RuRhP (Pnma); r2SCAN; nearest neighbours (Ru–P): 2.26 Å; nearest neighbours (Rh–P): 2.31 Å
RbEr2Cu3Se5 (Cmcm); r2SCAN; nearest neighbours (Cu–Se): 2.39 Å; nearest neighbours (Er–Se): 2.77 Å; nearest neighbours (Rb–Se): 3.41 Å
MgCuIn (P-62m); r2SCAN; nearest neighbours (Cu–In): 2.71 Å; nearest neighbours (Mg–Cu): 2.88 Å
C17H16N2O (P1); r2SCAN+rVV10; nearest neighbours (H–O): 0.97 Å; nearest neighbours (H–N): 1.02 Å; nearest neighbours (C–H): 1.08 Å; nearest neighbours (C–N): 1.15 Å; nearest neighbours (C–C): 1.39 Å
Bi2O2(BO3) (Cmc2_1); r2SCAN; nearest neighbours (B–O): 1.37 Å; nearest neighbours (Bi–O): 2.24 Å
InGaNpCl6 (P4_2nm); r2SCAN+U; nearest neighbours (Np–Cl): 2.60 Å; nearest neighbours (Ga–Cl): 2.83 Å; nearest neighbours (In–Cl): 3.09 Å
Ti6MoCu (I4/mmm); r2SCAN; nearest neighbours (Ti–Cu): 2.68 Å; nearest neighbours (Ti–Mo): 2.68 Å; nearest neighbours (Ti–Ti): 2.82 Å
C8H10CuNS (R3); r2SCAN+rVV10; nearest neighbours (H–C): 1.08 Å; nearest neighbours (C–C): 1.39 Å; nearest neighbours (N–C): 1.46 Å; nearest neighbours (C–S): 1.77 Å; nearest neighbours (N–Cu): 2.14 Å
AgGe3Te4 (Imm2); r2SCAN+rVV10; nearest neighbours (Ge–Te): 2.76 Å; nearest neighbours (Ag–Te): 2.92 Å
Sr3PtAg (Cmmm); r2SCAN; nearest neighbours (Sr–Pt): 2.96 Å; nearest neighbours (Sr–Ag): 3.28 Å
KIr2GeP (I4mm); r2SCAN; nearest neighbours (Ir–P): 2.31 Å; nearest neighbours (Ir–Ge): 2.48 Å; nearest neighbours (K–P): 3.46 Å
RbCu2Sc3Te6 (C2/m); r2SCAN+rVV10; nearest neighbours (Cu–Cu): 2.58 Å; nearest neighbours (Cu–Te): 2.59 Å; nearest neighbours (Cu–Sc): 2.80 Å; nearest neighbours (Sc–Te): 2.89 Å; nearest neighbours (Rb–Te): 3.81 Å